Task: estimate the ωB97M-V/SMD//B3LYP-D4 result for the fourth transition state in the aqueous cleavage of the In-P bond of In(OH)2(H2O)-PH2 (a cluster model of InP) by acetic acid (3 further explicit waters, etchant at 1 mol/L, a path on which the metal first binds the new group; at this point: In-O breaks).
Answer: bond order (Wiberg) of the In–P linkage to the departing fragment 0.49, IAO partial charge of the central In 1.45 e and IAO charge q(P) of the leaving atom 0.22 e